According to SevenNet-0 (machine-learned potential), LuLaO<sub>3</sub> (space group P3m1) (-0.8% biaxial strain parallel to (0001)) has an energy relative to the unstrained cell of 1.537 meV/atom and a mean in-plane stress, positive in tension of -2.109 GPa.
According to DFT (PBEsol), InSc<sub>3</sub>Y<sub>3</sub>N<sub>7</sub> (space group R3m) (+0.75% biaxial strain parallel to (0001)) has a lattice constant a of 3.338 Å, a lattice constant c of 55.89 Å, a density of 5.677 g/cm³, a mean distance to the nearest neighbour of 2.332 Å, a shortest distance from In to its first shell of neighbours of 2.344 Å and a longest distance from In to its first shell of neighbours of 2.345 Å.